Simulation summary

| formula | symmetry | functional | remark | formation energy [eV/atom] |
|---|---|---|---|---|
| trigonal Mg2 S3 Zn1 | P-3m1, #164 | DFT-r2SCAN | - | -1.34 |
| triclinic Ag1 Br5 Cl1 Na2 Tl1 | P1, #1 | DFT (LDA) | - | -1.20 |
| monoclinic Li2 Mg1 Sn1 Te4 | P2/m, #10 | r²SCAN+SOC | doubtful: it includes the strain energy of another functional's geometry | -0.71 |
| cubic Mg1 Ni1 Pt1 Zn1 | F-43m, #216 | rMS-RPBEl | doubtful: a missing or small moment may come from starting with too little spin, or none | -0.44 |
| rhombohedral Bi1 Na1 S1 Se1 | R3m, #160 | DFT-PBEsol | - | -0.75 |
| orthorhombic Ru1 Ti3 | Immm, #71 | PET-OMat-S (machine-learned potential) | - | -0.40 |
| CuAg2C3N3SeS2 | Cm | r²SCAN+D4 | doubtful: it includes the strain energy of another functional's geometry | 0.21 |
| rhombohedral Mg5 Se3 Te2 | R3m, #160 | DFT (LDA) | doubtful: it includes the strain energy of another functional's geometry | -1.05 |
| rhombohedral Al1 Fe2 Pd2 | R-3m, #166 | DFT-r2SCAN | - | -0.34 |
| orthorhombic Mo3 V4 W1 | Fmmm, #69 | r²SCAN+SOC | - | -0.09 |
| tetragonal Au1 Ca2 Pt1 | P4/mmm, #123 | WC | - | -0.82 |
| rhombohedral Ga3 In2 N3 Sb2 | R3m, #160 | DFT-r2SCAN | - | -0.08 |
| orthorhombic BaIBr (barium bromide iodide) | Pnma, #62 | DFT-r2SCAN | - | -2.50 |
| monoclinic Al4 As4 In1 P1 | Cm, #8 | DFT-PBEsol | - | -0.40 |
| SrCa2Zn2P4 | C2/m | DFT-HSE06 | - | -0.93 |
| Ni5Sb | Cmmm | DFT-HSE06 | - | 0.00 |
| hexagonal Cd2 Mg3 Sr1 | P6/mmm, #191 | TPSS | doubtful: it includes the strain energy of another functional's geometry | -0.16 |
| elpasolite caesium lithium yttrium chloride | - | optB88-vdW | - | -2.48 |
| cubic Ca2 Cd1 O6 Te1 | Fm-3m, #225 | r²SCAN+rVV10 | doubtful: it includes the strain energy of another functional's geometry | -2.07 |
| orthorhombic Al3 Bi2 In1 P2 | Cmm2, #35 | DFT-r2SCAN | - | -0.22 |
| rhombohedral In1 Pd5 | R32, #155 | PET-OMat-S (machine-learned potential) | - | -0.30 |
| tetragonal Be1 Cd1 Hg2 Te4 | I-4, #82 | DFT-r2SCAN | - | -0.34 |
| trigonal C4 Mo1 Si2 Ti1 | P3m1, #156 | DFT-PBEsol | - | 0.12 |
| tetragonal Cd1 Ga6 Zn1 | P4/mmm, #123 | DFT-HSE06 | - | 0.08 |
| Y3Sc2Al2N7 | I4/mmm | r²SCAN+D3(BJ) | - | -1.70 |
| tetragonal Fe2 Nb1 Zr1 | P4/mmm, #123 | DFT-PBEsol | - | -0.15 |
| Ga3Al2N3As2 | R3m | DFT-PBEsol | - | -0.35 |
| tetragonal Co1 Ta2 | I4/mcm, #140 | vdW-DF-C09 | doubtful: it includes the strain energy of another functional's geometry | -0.27 |
| Al4AuCu | I422 | DFT (LDA) | doubtful: it includes the strain energy of another functional's geometry | -0.22 |
| tetragonal Cu6 Sn1 W1 | P4/mmm, #123 | DFT-r2SCAN | - | 0.27 |
| rhombohedral Au1 In1 Se2 | R-3m, #166 | DFT-PBEsol | - | -0.25 |
| VAlO3 | R-3 | DFT-HSE06 | - | -2.94 |